First-principles data

We ran r²SCAN on K2Na2CeO4 (C2/m) (for T = 300 K) and found that its phonon thermal conductivity along the a axis is 3.0 W m-1 K-1, its κph ∥ b is 5.5 W m-1 K-1 and its lattice thermal conductivity along the c axis is 3.5 W m-1 K-1.